triclinic Bi2Rb2O5 (space group P1, triclinic) / MACE-MPA-0 (machine-learned potential) / νH: 0.278 / longitudinal wave velocity of the polycrystalline aggregate: 2.646 km s⁻¹ / aggregate shear-wave velocity VS: 1.468 km s⁻¹ / Debye temperature (elastic): 173.3 K
tetragonal Ga4RhLaGe2 (space group P4/mmm, tetragonal) / hybrid DFT (HSE06) (remark: doubtful) / νH: 0.359 / aggregate shear-wave velocity VS: 1.994 km s⁻¹ / Debye temperature (elastic): 250.5 K
cubic ZrAg3KSe4 (space group P-43m, cubic) / DFT (r2SCAN) / νH: 0.446
cubic NiCdCs2F6 (space group Fm-3m, cubic) / hybrid DFT (HSE06) (remark: not the ground state) / νH: 0.290 / longitudinal wave velocity of the polycrystalline aggregate: 4.443 km s⁻¹ / aggregate shear-wave velocity VS: 2.415 km s⁻¹ / Debye temperature (elastic): 315.6 K
trigonal Mn4NbTi (space group P-3m1, trigonal) / DFT (r2SCAN) / νH: 0.403 / longitudinal wave velocity of the polycrystalline aggregate: 6.358 km s⁻¹ / aggregate shear-wave velocity VS: 2.558 km s⁻¹ / Debye temperature (elastic): 370.3 K
cubic Zr3HfO (space group Pm-3m, cubic) / DFT (r2SCAN) / νH: 0.268 / longitudinal wave velocity of the polycrystalline aggregate: 5.309 km s⁻¹ / aggregate shear-wave velocity VS: 2.990 km s⁻¹ / Debye temperature (elastic): 373.4 K
cubic La3CBi (space group Pm-3m, cubic) / hybrid DFT (HSE06) / νH: 0.231 / longitudinal wave velocity of the polycrystalline aggregate: 4.035 km s⁻¹ / aggregate shear-wave velocity VS: 2.386 km s⁻¹ / Debye temperature (elastic): 258.0 K
trigonal Be8Se7O (space group P3m1, trigonal) / DFT (PBEsol) / νH: 0.233 / longitudinal wave velocity of the polycrystalline aggregate: 6.126 km s⁻¹ / aggregate shear-wave velocity VS: 3.615 km s⁻¹ / Debye temperature (elastic): 479.1 K
orthorhombic MoNbTaZrS8 (space group Pmm2, orthorhombic) / rVV10 / νH: 0.301
rhombohedral GaF3 (gallium fluoride) (space group R-3m, rhombohedral) / DFT (PBEsol) (remark: doubtful: two programs disagree under PBEsol) / νH: 0.291 / longitudinal wave velocity of the polycrystalline aggregate: 7.106 km s⁻¹ / aggregate shear-wave velocity VS: 3.856 km s⁻¹
monoclinic Pt2IrCo3Ti2 (space group C2/m, monoclinic) / DFT (r2SCAN) (remark: doubtful) / νH: 0.283 / longitudinal wave velocity of the polycrystalline aggregate: 5.344 km s⁻¹ / aggregate shear-wave velocity VS: 2.937 km s⁻¹ / Debye temperature (elastic): 409.4 K